DFT results

According to r2SCAN+rVV10, AlS [C2/m] has a geometric thickness of one layer (without vdW radii) of 5.41 Å, an interlayer d-spacing of the bulk of 6.94 Å and a shortest interlayer contact of 3.67 Å.

At the r2SCAN+rVV10 level, trigonal ZrS2 [P-3m1] shows a geometric thickness of one layer (without vdW radii) of 2.88 Å, a layer strain upon isolation from the bulk of 0.0 %, an interlayer d-spacing of the bulk of 5.86 Å and a shortest interlayer contact of 3.65 Å.

According to r2SCAN+rVV10, monoclinic SbTe5 [P2/m] has a geometric thickness of one layer (without vdW radii) of 3.70 Å, an interlayer d-spacing of the bulk of 6.03 Å and a shortest interlayer contact of 3.31 Å.

At the r2SCAN+rVV10 level, trigonal AgNb2Se4 [P3m1] shows a geometric thickness of one layer (without vdW radii) of 10.93 Å, a layer strain upon isolation from the bulk of 0.2 %, an interlayer d-spacing of the bulk of 14.08 Å and a shortest interlayer contact of 3.72 Å.

At the r2SCAN+U+rVV10 level, orthorhombic CrCl2F [Immm] shows a geometric thickness of one layer (without vdW radii) of 3.25 Å, an interlayer d-spacing of the bulk of 5.80 Å and a shortest interlayer contact of 3.62 Å.

At the r2SCAN+rVV10 level, tetragonal CeBiNSe2 [P4/nmm] shows a geometric thickness of one layer (without vdW radii) of 11.84 Å, a layer strain upon isolation from the bulk of -0.4 %, an interlayer d-spacing of the bulk of 14.67 Å and a shortest interlayer contact of 3.48 Å.

According to r2SCAN+rVV10, orthorhombic LaBi3O4Br4 [Amm2] has a geometric thickness of one layer (without vdW radii) of 5.72 Å, a layer strain upon isolation from the bulk of -0.8 %, an interlayer d-spacing of the bulk of 8.02 Å and a shortest interlayer contact of 3.70 Å.

According to r2SCAN+rVV10, orthorhombic BaSr2Pd2 [Cmc21] has a geometric thickness of one layer (without vdW radii) of 8.77 Å, an interlayer d-spacing of the bulk of 11.77 Å and a shortest interlayer contact of 4.41 Å.

At the r2SCAN+rVV10 level, monoclinic Ag2PbIrBr8 [P2/m] shows a geometric thickness of one layer (without vdW radii) of 3.31 Å, an interlayer d-spacing of the bulk of 5.92 Å and a shortest interlayer contact of 3.72 Å.

At the r2SCAN+rVV10 level, orthorhombic SbTe2 [Cmce] shows a geometric thickness of one layer (without vdW radii) of 3.64 Å, an interlayer d-spacing of the bulk of 6.10 Å and a shortest interlayer contact of 3.37 Å.

According to r2SCAN+rVV10, rhombohedral La4Ir2Se [R-3m] has a geometric thickness of one layer (without vdW radii) of 10.19 Å, a layer strain upon isolation from the bulk of 0.0 %, an interlayer d-spacing of the bulk of 13.66 Å and a shortest interlayer contact of 4.22 Å.

According to r2SCAN+rVV10, tetragonal RbReO2F4 [P-421m] has a geometric thickness of one layer (without vdW radii) of 7.96 Å, a layer strain upon isolation from the bulk of 1.1 %, an interlayer d-spacing of the bulk of 9.45 Å and a shortest interlayer contact of 2.91 Å.